Relaxed structures from a DFT study of interstitial F near the interface of amorphous Al2O3 on amorphous InGaZn4O7

They can include metastable forms and reference structures, such as a clean host or a free molecule. Learned potentials proposed many of the starting structures, and made any amorphous part.

A periodic cell (Al52FGa11In11O155Zn44, net moment 1 μB), relaxed in r2SCAN:
274
Lattice="11 0 0 0 11 0 0 0 25.5228" pbc="T T T"
Al 3.613 1.361 0.039
Zn 3.545 4.397 0.052
Zn 0.543 1.339 0.205
O 5.501 3.899 0.182
O 8.549 7.752 0.177
Al 10.666 4.58 0.354
Zn 2.226 6.984 0.404
Zn 5.076 8.639 0.387
Ga 6.635 0.499 0.518
Zn 10.501 7.903 0.456
O 6.992 9.728 0.585
In 7.548 5.812 0.68
O 3.198 8.855 0.799
Zn 8.609 2.3 1.432
O 2.975 5.599 1.444
O 5.995 7.197 1.433
O 3.938 1.872 1.699
O 10.413 1.548 1.833
O 6.865 1.361 2.125
O 7.746 3.974 2.07
O 10.835 4.463 2.144
O 0.867 7.593 2.092
In 7.736 8.446 2.124
In 5.686 3.186 2.28
Zn 4.452 6.506 2.386
Zn 1.34 5.685 2.588
O 8.675 6.587 2.565
Zn 2.352 8.894 2.643
Zn 10.714 10.882 2.798
Ga 3.038 0.942 3.046
O 9.533 9.349 2.953
O 1.661 10.675 3.017
Zn 0.325 2.762 3.167
O 4.855 4.864 3.326
Zn 10.473 7.668 3.528
In 8.937 4.802 3.64
O 3.784 7.896 3.617
O 6.945 9.579 3.653
Zn 6.308 0.608 3.847
O 2.152 2.422 3.799
O 4.398 10.967 3.797
O 5.473 2.493 4.387
O 1.941 5.443 4.447
Zn 5.251 8.946 4.428
Ga 8.641 10.003 4.606
O 10.192 3.345 4.708
In 3.418 3.824 4.679
O 10.275 0.15 4.79
Zn 5.734 5.736 4.831
O 0.917 8.353 4.834
O 9.95 6.283 5.029
Zn 2.597 7.277 5.066
Zn 1 10.296 5.239
O 7.558 4.994 5.275
O 7.664 0.43 5.354
O 6.357 7.375 5.542
Zn 4.306 0.538 5.67
In 0.372 4.799 5.75
O 8.918 8.623 5.798
Zn 9.434 1.563 5.912
Ga 8.125 6.84 5.904
O 2.455 0.235 6.14
O 4.654 4.643 6.093
In 6.453 3.22 6.182
O 5.044 9.753 6.189
O 1.847 3.558 6.64
In 10.75 7.923 6.596
O 3.276 7.698 6.813
Zn 6.632 10.794 6.903
O 5.394 1.45 7.029
Zn 1.537 1.627 6.999
O 8.211 2.458 7.143
Zn 5.37 8.145 7.221
O 0.579 6.143 7.418
O 0.797 9.498 7.397
Zn 2.87 9.587 7.352
O 10.723 1.468 7.577
O 8.759 6.853 7.717
Zn 4.702 5.109 7.969
O 6.259 4.016 8.216
Zn 2.356 6.76 8.192
O 6.751 9.595 8.403
Zn 9.73 2.851 8.539
Ga 1.995 3.791 8.508
O 5.633 6.745 8.493
Zn 4.247 1.151 8.572
Zn 0.091 10.822 8.606
Zn 7.018 2.331 8.789
O 2.558 2.066 8.866
Zn 7.317 5.585 8.861
Zn 10.248 5.695 8.934
O 3.863 10.258 8.893
O 3.125 5.095 9.088
In 8.328 8.47 9.116
O 0.415 3.993 9.396
O 8.806 4.433 9.362
O 9.544 10.079 9.621
O 2.361 7.678 9.826
O 5.719 1.355 9.907
O 8.605 2.002 10.064
Zn 5.691 10.199 10.073
O 1.164 10.911 10.244
O 10.444 7.099 10.256
Zn 5.532 7.267 10.346
O 7.547 7.042 10.399
Ga 8.585 0.307 10.736
In 2.86 9.545 10.653
In 2.151 1.646 10.974
Ga 1.093 7.208 11.038
Ga 8.439 3.625 11.13
Zn 3.496 5.066 11.145
O 4.784 8.802 11.246
Zn 10.786 9.85 11.336
O 7.217 10.294 11.29
Ga 5.404 2.42 11.371
O 3.703 3.146 11.425
O 6.619 3.83 11.361
Zn 0.393 4.369 11.359
O 3.529 0.252 11.707
Zn 8.969 6.904 11.73
O 4.961 6.094 11.806
O 9.6 4.904 11.859
O 1.723 5.723 12.037
O 1.215 8.747 12.037
O 9.76 0.266 12.149
O 0.664 2.603 12.091
O 9.421 8.581 12.662
Zn 6.43 5.212 12.786
O 8.493 2.544 12.89
Ga 10.187 1.819 13.024
Zn 4.83 7.75 12.983
Zn 7.803 9.631 13.003
O 5.612 1.517 13.074
Al 4.076 0.5 13.333
O 8.008 6.195 13.642
Zn 0.036 8.56 13.704
Zn 9.674 5.28 13.811
Al 2.06 6.073 13.936
O 3.066 7.532 13.88
O 3.043 1.674 14.01
Ga 7.14 2.169 14.11
Zn 1.481 2.78 14.119
Zn 4.305 3.18 14.075
O 6.45 8.472 14.065
O 6.247 3.813 14.35
O 2.762 4.465 14.272
O 0.338 6.672 14.293
O 4.234 10.022 14.341
O 0.14 1.284 14.433
O 10.663 3.843 14.424
F 5.412 6.071 14.377
O 7.246 10.802 14.59
O 1.27 9.646 14.805
Al 7.623 7.395 14.921
Al 2.889 8.929 14.93
Al 5.819 9.853 15.228
Al 0.401 0.018 15.537
O 7.885 1.909 15.819
Al 6.147 4.957 15.792
O 9.074 7.922 15.792
Al 8.18 0.211 16.031
O 9.757 10.46 15.99
O 4.289 3.064 16.066
Al 10.755 3.826 16.147
O 1.977 6.032 16.12
Al 0.327 6.708 16.106
Al 2.936 4.332 16.172
O 1.459 3.257 16.311
O 4.458 5.488 16.292
O 6.965 6.495 16.29
O 5.327 0.214 16.552
O 10.155 5.494 16.645
O 3.197 8.421 16.593
O 6.304 8.948 16.689
O 7.461 4.237 16.878
O 0.974 0.517 17.045
Al 9.773 8.987 16.968
Al 4.791 1.8 17.13
O 0.375 8.224 17.065
O 9.873 2.905 17.277
Al 7.975 2.627 17.504
Al 8.532 5.489 17.528
Al 3.411 6.508 17.454
Al 1.605 1.997 17.579
O 7.734 10.983 17.749
Al 6.401 7.528 17.825
Al 1.946 8.717 17.835
O 3.268 1.552 18.022
O 3.082 4.709 17.979
Al 6.062 10.284 17.972
O 6.149 2.437 18.151
O 4.967 6.65 18.459
O 7.746 6.659 18.631
O 2.366 7.242 18.656
O 9.51 9.443 18.675
O 2.233 10.059 18.888
O 1.09 2.952 18.977
O 8.757 1.924 19.084
Al 10.171 3.111 19.118
O 9.121 4.606 19.078
O 5.98 8.875 19.096
Al 8.93 0.158 19.238
O 5.107 0.192 19.334
Al 3.338 0.367 19.313
Al 2.517 4.181 19.584
Al 5.746 3.115 19.712
O 3.955 3.096 20.148
O 6.431 4.716 20.051
O 1.113 5.326 20.073
Al 5.173 5.957 20.075
Al 9.997 8.514 20.08
Al 8.162 5.649 20.166
O 0.72 8.441 20.203
O 10.674 0.287 20.278
Al 1.984 6.997 20.361
O 9.37 6.984 20.489
Al 1.171 10.17 20.462
O 3.557 5.574 20.643
Al 5.032 8.654 20.579
O 7.77 10.815 20.571
O 2.445 0.434 20.839
Al 6.125 0.351 20.872
O 10.48 3.072 20.959
O 3.306 8.34 20.999
O 5.952 2.084 21.146
O 5.845 7.17 21.196
Al 0.52 4.411 21.431
Al 10.73 1.467 21.679
O 9.511 9.194 21.66
O 5.29 10.002 21.662
Al 4.325 2.617 21.868
O 2.135 3.807 22.029
O 8.338 5.565 22.036
O 1.819 6.655 22.16
Al 9.028 7.309 22.206
Al 8.41 10.497 22.243
O 0.936 10.095 22.404
O 9.231 1.144 22.544
Al 3.265 5.338 22.516
Al 2.342 0.338 22.624
O 3.977 1.151 22.791
O 4.702 4.084 22.83
Al 2.972 8.073 22.772
O 1.059 1.646 22.939
O 6.833 0.329 23.002
O 10.751 4.846 22.98
O 7.624 7.947 23.015
Al 5.968 7.221 23.09
O 4.204 6.822 23.171
O 10.427 7.509 23.304
O 7.531 3.387 23.41
Al 8.924 4.6 23.354
Al 10.609 9.323 23.407
Al 5.066 10.566 23.396
O 3.255 9.849 23.502
Al 7.89 1.67 23.564
Al 0.807 6.367 23.682
Al 1.632 3.279 23.77
O 8.956 9.957 23.915
Al 6.023 4.226 24.019
O 2.261 5.094 24.096
O 5.742 8.869 24.1
O 6.53 5.886 24.22
O 1.934 7.869 24.25
Al 7.692 8.891 24.565
O 3.016 2.748 24.749
Al 2.113 9.575 25.027
O 5.041 0.415 25.094
O 0.386 3.167 25.11
O 9.055 4.733 25.139
O 0.289 9.541 25.121
O 8.006 1.479 25.288
O 0.328 6.147 25.445
O 2.165 0.337 25.477

A periodic cell (Al52FGa11In11O155Zn44, net moment 1 μB), relaxed in r2SCAN:
274
Lattice="11 0 0 0 11 0 0 0 25.5228" pbc="T T T"
Al 3.614 1.352 0.049
Zn 3.558 4.394 0.047
Zn 0.547 1.331 0.192
O 5.512 3.899 0.176
O 8.548 7.75 0.172
Al 10.675 4.58 0.354
Zn 2.244 6.963 0.371
Zn 10.506 7.902 0.437
Zn 5.081 8.639 0.389
Ga 6.641 0.504 0.515
O 6.996 9.733 0.585
In 7.551 5.819 0.668
O 3.2 8.841 0.79
Zn 8.611 2.32 1.418
O 2.986 5.602 1.443
O 6.006 7.204 1.442
O 3.947 1.883 1.704
O 10.42 1.571 1.828
O 6.867 1.383 2.116
O 7.754 3.995 2.069
O 10.847 4.477 2.147
O 0.869 7.607 2.09
In 7.747 8.459 2.123
In 5.69 3.206 2.276
Zn 4.451 6.525 2.386
Zn 1.35 5.707 2.584
O 8.694 6.611 2.569
Zn 2.354 8.903 2.62
Zn 10.718 10.905 2.774
O 9.547 9.372 2.946
O 1.673 10.689 3.033
Ga 3.048 0.967 3.052
Zn 0.332 2.779 3.171
O 4.859 4.884 3.327
Zn 10.485 7.691 3.523
In 8.953 4.826 3.634
O 3.796 7.928 3.616
O 6.964 9.621 3.639
Zn 6.319 0.648 3.849
O 2.161 2.444 3.81
O 4.407 10.999 3.815
O 5.49 2.523 4.387
O 1.956 5.489 4.447
Zn 5.259 9.002 4.396
Ga 8.66 10.044 4.591
O 10.206 3.38 4.713
In 3.419 3.861 4.691
O 10.295 0.189 4.772
Zn 5.751 5.768 4.814
O 0.932 8.392 4.843
O 9.964 6.324 5.03
Zn 2.614 7.324 5.074
Zn 1.038 10.342 5.166
O 7.691 0.478 5.341
O 7.574 5.034 5.267
O 6.373 7.413 5.515
Zn 4.31 0.569 5.692
In 0.386 4.845 5.753
O 8.93 8.674 5.795
Zn 9.446 1.608 5.898
Ga 8.144 6.885 5.886
O 2.454 0.247 6.146
O 4.673 4.686 6.093
In 6.468 3.267 6.172
O 5.11 9.807 6.171
O 1.862 3.606 6.627
In 10.764 7.966 6.595
O 3.29 7.78 6.823
Zn 6.67 10.86 6.9
O 5.408 1.501 7.034
Zn 1.536 1.669 6.978
O 8.212 2.495 7.139
Zn 5.368 8.194 7.162
O 0.606 6.189 7.423
Zn 2.829 9.646 7.401
O 0.791 9.509 7.472
O 10.717 1.51 7.559
O 8.786 6.911 7.698
Zn 4.729 5.16 7.973
O 6.298 4.093 8.208
Zn 2.371 6.83 8.211
O 5.671 6.821 8.441
O 6.787 9.674 8.421
Zn 9.746 2.89 8.54
Ga 2.038 3.839 8.505
Zn 4.261 1.246 8.585
Zn 0.059 10.878 8.61
O 2.531 2.076 8.781
Zn 7.03 2.392 8.788
Zn 7.374 5.657 8.831
O 3.889 10.335 8.909
Zn 10.318 5.725 8.962
O 3.148 5.171 9.063
In 8.411 8.553 9.073
O 8.845 4.491 9.341
O 0.463 4.011 9.42
O 9.54 10.174 9.676
O 5.735 1.427 9.924
O 2.426 7.744 9.858
Zn 5.744 10.331 10.046
O 8.598 2.064 10.056
Zn 5.619 7.471 10.228
O 1.163 10.97 10.233
O 7.602 7.132 10.338
O 10.499 7.143 10.262
In 2.847 9.642 10.657
Ga 8.586 0.403 10.825
In 2.118 1.711 10.922
O 3.66 3.164 11.137
Ga 8.433 3.69 11.112
Ga 1.145 7.256 11.063
Zn 3.554 5.145 11.2
O 4.827 8.924 11.208
O 6.608 3.945 11.334
O 7.199 10.381 11.349
Ga 5.376 2.537 11.371
Zn 0.448 4.407 11.397
Zn 10.793 9.957 11.4
O 5.068 6.39 11.673
Zn 8.995 6.949 11.711
O 3.485 0.327 11.785
O 9.628 4.937 11.847
O 1.764 5.765 12.047
O 1.229 8.815 12.041
O 9.801 0.403 12.185
O 0.713 2.653 12.16
O 9.428 8.65 12.631
O 8.436 2.578 12.823
Zn 6.425 5.285 12.814
F 4.492 4.691 13.021
Zn 4.77 7.873 12.955
Zn 7.778 9.595 13.027
O 5.596 1.691 13.115
Ga 10.175 1.978 13.132
Al 4.124 0.534 13.387
O 7.997 6.271 13.564
Zn 0.032 8.549 13.687
Zn 9.633 5.268 13.805
O 3.056 7.503 13.871
Al 2.024 6.048 14.04
Ga 7.149 2.422 14.129
O 6.355 8.336 14.096
Zn 1.541 2.641 14.166
Zn 4.297 3.201 14.191
O 3.164 1.614 14.289
O 0.243 6.636 14.251
O 4.245 9.974 14.294
O 0.184 1.225 14.427
O 10.406 3.678 14.422
O 2.503 4.358 14.352
O 6.415 4.073 14.468
O 7.209 10.66 14.596
O 1.248 9.602 14.825
Al 2.876 8.909 14.925
Al 7.575 7.306 14.967
Al 5.794 9.762 15.25
Al 0.367 10.968 15.558
O 7.822 1.88 15.789
O 9.06 7.8 15.838
Al 8.133 0.174 15.985
O 4.333 5.628 16.015
O 9.707 10.394 15.954
Al 10.71 3.731 16.131
Al 5.927 4.766 16.083
O 1.86 6.068 16.068
Al 0.197 6.701 16.082
O 4.57 3.202 16.159
Al 2.9 4.407 16.186
O 6.802 6.381 16.225
O 1.429 3.227 16.333
O 5.312 0.137 16.557
O 10.117 5.399 16.616
O 3.208 8.448 16.581
O 6.4 8.902 16.694
Al 9.725 8.946 16.979
O 0.888 0.496 17.075
Al 4.812 1.751 17.122
O 7.387 4.157 17.083
O 0.334 8.195 17.082
O 9.822 2.849 17.301
Al 3.483 6.462 17.395
Al 1.575 1.962 17.581
Al 7.938 2.509 17.555
Al 8.575 5.348 17.593
O 7.731 0.023 17.736
Al 6.416 7.441 17.784
Al 1.94 8.659 17.817
O 3.26 1.515 17.96
O 3.05 4.696 17.962
Al 6.079 10.231 17.978
O 6.137 2.306 18.215
O 5.015 6.533 18.421
O 7.782 6.599 18.577
O 2.43 7.207 18.631
O 9.468 9.424 18.678
O 2.211 10.026 18.859
O 1.074 2.899 18.991
O 5.964 8.803 19.07
O 8.747 1.9 19.151
Al 10.172 3.061 19.151
O 9.188 4.587 19.152
O 5.082 0.115 19.334
Al 8.928 0.135 19.256
Al 3.323 0.328 19.272
Al 2.492 4.161 19.519
Al 5.735 3.087 19.726
O 3.938 3.088 20.128
O 6.443 4.683 20.07
O 1.119 5.293 20.077
Al 5.177 5.922 20.071
Al 9.993 8.502 20.077
Al 8.164 5.629 20.178
O 0.718 8.4 20.172
O 10.67 0.25 20.276
Al 2.012 6.959 20.335
Al 1.176 10.133 20.437
O 9.32 6.997 20.489
O 3.559 5.569 20.645
Al 5.03 8.636 20.57
O 7.745 10.779 20.571
O 2.444 0.411 20.811
Al 6.099 0.329 20.863
O 10.5 3.03 20.989
O 3.302 8.334 20.988
O 5.913 2.054 21.156
O 5.844 7.147 21.188
Al 0.543 4.372 21.436
Al 10.736 1.422 21.689
O 9.523 9.188 21.664
O 5.293 9.973 21.672
Al 4.276 2.615 21.861
O 2.16 3.77 22.052
O 8.351 5.554 22.05
O 1.822 6.64 22.15
Al 9.019 7.299 22.21
Al 8.393 10.472 22.245
O 0.945 10.066 22.38
O 9.224 1.115 22.537
Al 3.272 5.331 22.512
Al 2.346 0.314 22.599
O 3.962 1.14 22.788
O 4.705 4.076 22.825
Al 2.963 8.066 22.758
O 6.829 0.312 23.018
O 1.062 1.609 22.956
O 10.771 4.827 22.981
O 7.616 7.952 23.005
Al 5.963 7.217 23.084
O 4.201 6.824 23.169
O 10.423 7.495 23.302
O 7.542 3.375 23.407
Al 8.945 4.578 23.353
Al 10.607 9.312 23.389
Al 5.064 10.559 23.398
O 3.252 9.842 23.503
Al 7.891 1.655 23.558
Al 0.808 6.356 23.67
Al 1.638 3.264 23.779
O 8.957 9.944 23.916
Al 6.032 4.22 24.006
O 2.271 5.091 24.101
O 5.742 8.862 24.108
O 6.527 5.883 24.215
O 1.928 7.866 24.238
Al 7.685 8.889 24.563
O 3.018 2.738 24.761
Al 2.114 9.569 25.021
O 5.041 0.411 25.099
O 0.389 3.163 25.113
O 9.063 4.727 25.139
O 0.29 9.543 25.105
O 8.018 1.476 25.285
O 0.335 6.146 25.442
O 2.171 0.321 25.517

A periodic cell (Al52FGa11In11O155Zn44, net moment 1 μB), relaxed in r2SCAN:
274
Lattice="11 0 0 0 11 0 0 0 25.5228" pbc="T T T"
Al 3.618 1.351 0.057
Zn 3.564 4.396 0.051
Zn 0.551 1.331 0.198
O 5.516 3.898 0.181
O 8.553 7.75 0.176
Al 10.682 4.579 0.36
Zn 2.248 6.964 0.376
Zn 10.511 7.902 0.439
Zn 5.085 8.636 0.387
Ga 6.645 0.506 0.517
O 7.002 9.735 0.586
In 7.555 5.817 0.67
O 3.205 8.841 0.794
Zn 8.609 2.322 1.424
O 2.989 5.602 1.448
O 6.005 7.202 1.446
O 3.947 1.875 1.714
O 10.417 1.57 1.828
O 6.867 1.381 2.12
O 7.749 3.997 2.075
O 0.867 7.608 2.091
In 7.744 8.458 2.123
O 10.847 4.479 2.153
In 5.686 3.205 2.286
Zn 4.453 6.521 2.395
Zn 1.349 5.71 2.587
O 8.693 6.612 2.575
Zn 2.357 8.899 2.622
Zn 10.713 10.899 2.766
O 9.54 9.368 2.943
O 1.666 10.681 3.027
Ga 3.04 0.96 3.061
Zn 0.319 2.779 3.175
O 4.849 4.88 3.343
Zn 10.473 7.68 3.523
In 8.934 4.829 3.648
O 3.794 7.924 3.626
O 6.955 9.616 3.646
Zn 6.307 0.64 3.847
O 2.149 2.439 3.811
O 4.399 10.992 3.827
O 5.492 2.511 4.389
Zn 5.26 8.983 4.42
O 1.947 5.5 4.453
Ga 8.652 10.039 4.587
O 10.183 3.373 4.718
In 3.392 3.864 4.701
O 10.28 0.183 4.763
Zn 5.723 5.774 4.838
O 0.912 8.37 4.847
O 9.943 6.315 5.042
Zn 2.608 7.335 5.09
Zn 1.016 10.316 5.16
O 7.688 0.477 5.346
O 7.551 5.041 5.278
O 6.336 7.413 5.567
Zn 4.298 0.567 5.705
In 0.371 4.849 5.753
O 8.907 8.664 5.785
Zn 9.416 1.599 5.891
Ga 8.113 6.885 5.911
O 2.44 0.227 6.113
O 4.661 4.666 6.103
In 6.449 3.259 6.174
O 5.115 9.815 6.178
O 1.849 3.605 6.598
In 10.729 7.962 6.602
O 3.299 7.808 6.837
Zn 1.501 1.661 6.904
Zn 6.661 10.88 6.914
O 5.386 1.502 7.047
O 8.176 2.473 7.152
Zn 5.371 8.242 7.242
O 0.589 6.197 7.422
O 0.771 9.515 7.441
Zn 2.796 9.666 7.422
O 10.687 1.5 7.518
O 8.76 6.928 7.719
Zn 4.728 5.166 7.976
O 6.303 4.101 8.207
Zn 2.356 6.833 8.198
O 6.726 9.629 8.404
Zn 9.752 2.884 8.524
Ga 2.058 3.793 8.493
O 5.653 6.817 8.487
Zn 4.253 1.264 8.627
Zn 0.036 10.875 8.583
O 2.466 1.999 8.677
Zn 7.014 2.4 8.823
Zn 7.367 5.647 8.871
O 3.872 10.338 8.92
O 3.121 5.177 9.011
Zn 10.33 5.719 8.965
In 8.354 8.543 9.126
O 8.863 4.485 9.316
O 0.475 3.981 9.404
O 9.523 10.163 9.646
O 2.42 7.74 9.852
O 5.741 1.414 9.954
O 8.622 2.051 10.042
Zn 5.719 10.318 10.074
O 1.14 10.928 10.205
O 10.497 7.13 10.274
Zn 5.564 7.383 10.322
O 7.577 7.092 10.377
In 2.853 9.626 10.683
Ga 8.593 0.395 10.813
O 3.616 3.116 10.803
In 2.075 1.678 10.859
Ga 8.46 3.67 11.102
Ga 1.149 7.243 11.062
Zn 3.531 5.089 11.174
O 4.817 8.928 11.227
O 6.651 3.932 11.26
O 7.243 10.305 11.299
Ga 5.319 2.595 11.382
Zn 0.465 4.389 11.375
Zn 10.78 9.93 11.382
Zn 9 6.929 11.725
O 3.42 0.338 11.815
O 9.65 4.915 11.831
O 5.007 6.291 11.795
O 1.772 5.747 12.039
O 1.227 8.803 12.039
O 9.816 0.404 12.167
O 0.739 2.643 12.156
O 9.435 8.649 12.622
F 4.598 4.119 12.717
O 8.451 2.579 12.831
Zn 6.408 5.252 12.78
Zn 4.771 7.869 12.964
Zn 7.774 9.579 13.021
O 5.611 1.636 13.09
Ga 10.194 1.973 13.13
Al 4.121 0.526 13.393
O 8.012 6.249 13.555
Zn 0.043 8.555 13.684
Zn 9.641 5.247 13.79
O 3.047 7.505 13.873
Al 2.022 6.049 14.031
Ga 7.135 2.416 14.108
Zn 1.586 2.655 14.141
O 6.377 8.326 14.099
O 0.239 6.636 14.224
Zn 4.329 3.15 14.312
O 2.605 4.383 14.319
O 4.258 9.961 14.302
O 0.216 1.228 14.416
O 3.183 1.584 14.356
O 10.453 3.68 14.405
O 6.399 4.085 14.46
O 7.228 10.649 14.592
O 1.258 9.599 14.833
Al 2.886 8.903 14.932
Al 7.601 7.29 14.956
Al 5.812 9.756 15.249
Al 0.387 10.976 15.554
O 7.82 1.885 15.777
O 9.092 7.798 15.823
Al 8.148 0.181 15.976
O 4.352 5.653 16.016
O 1.842 6.062 16.036
O 9.725 10.402 15.95
Al 10.731 3.736 16.118
Al 5.942 4.771 16.096
Al 0.178 6.712 16.057
O 4.625 3.225 16.226
Al 2.894 4.457 16.176
O 6.839 6.377 16.233
O 1.458 3.242 16.307
O 5.334 0.138 16.56
O 10.119 5.396 16.6
O 3.219 8.431 16.589
O 6.412 8.898 16.698
Al 9.74 8.953 16.973
O 0.905 0.511 17.069
O 7.398 4.153 17.086
O 0.343 8.191 17.08
Al 4.844 1.745 17.15
O 9.841 2.849 17.284
Al 3.518 6.488 17.405
Al 1.604 1.976 17.559
Al 7.958 2.507 17.551
Al 8.585 5.348 17.585
O 7.751 0.023 17.73
Al 6.443 7.444 17.792
Al 1.943 8.654 17.82
O 3.279 1.517 17.961
O 3.056 4.724 17.952
Al 6.098 10.229 17.979
O 6.171 2.293 18.24
O 5.043 6.536 18.429
O 7.806 6.6 18.581
O 2.447 7.21 18.638
O 9.479 9.422 18.676
O 2.214 10.026 18.854
O 1.096 2.912 18.968
O 8.777 1.899 19.141
Al 10.197 3.062 19.137
O 9.208 4.584 19.143
O 5.989 8.806 19.078
O 5.088 0.112 19.33
Al 8.945 0.135 19.254
Al 3.328 0.325 19.268
Al 2.507 4.171 19.506
Al 5.755 3.092 19.736
O 3.953 3.101 20.119
O 6.464 4.687 20.075
O 1.137 5.293 20.081
Al 5.196 5.925 20.081
Al 10.004 8.499 20.076
Al 8.189 5.623 20.177
O 0.729 8.399 20.173
O 10.68 0.246 20.277
Al 2.027 6.96 20.34
Al 1.185 10.133 20.438
O 9.341 6.991 20.493
O 3.575 5.576 20.648
Al 5.045 8.64 20.575
O 7.755 10.789 20.569
O 2.452 0.41 20.81
Al 6.106 0.334 20.858
O 10.526 3.026 20.977
O 3.314 8.338 20.992
O 5.914 2.056 21.164
O 5.857 7.152 21.196
Al 0.564 4.366 21.436
Al 10.746 1.421 21.688
O 9.527 9.187 21.662
O 5.304 9.98 21.672
Al 4.269 2.623 21.859
O 2.182 3.763 22.056
O 8.366 5.55 22.052
O 1.834 6.64 22.153
Al 9.029 7.298 22.211
Al 8.402 10.476 22.243
O 0.953 10.066 22.381
O 9.233 1.119 22.537
Al 3.285 5.333 22.517
Al 2.353 0.314 22.6
O 3.965 1.144 22.788
O 4.715 4.078 22.826
Al 2.975 8.068 22.762
O 6.84 0.312 23.023
O 1.069 1.61 22.957
O 10.786 4.818 22.981
O 7.627 7.947 23.012
Al 5.973 7.217 23.09
O 4.211 6.825 23.174
O 10.434 7.493 23.302
O 7.551 3.375 23.411
Al 8.957 4.576 23.357
Al 10.616 9.311 23.39
Al 5.072 10.565 23.398
O 3.26 9.844 23.505
Al 7.9 1.655 23.562
Al 0.819 6.355 23.672
Al 1.647 3.263 23.784
O 8.966 9.944 23.914
Al 6.039 4.217 24.01
O 2.28 5.091 24.103
O 5.751 8.864 24.108
O 6.534 5.881 24.22
O 1.937 7.866 24.24
Al 7.694 8.891 24.564
O 3.025 2.739 24.768
Al 2.12 9.57 25.024
O 5.046 0.413 25.101
O 0.397 3.163 25.118
O 9.071 4.727 25.143
O 0.296 9.542 25.107
O 8.023 1.477 25.289
O 0.342 6.145 25.443
O 2.175 0.321 25.52
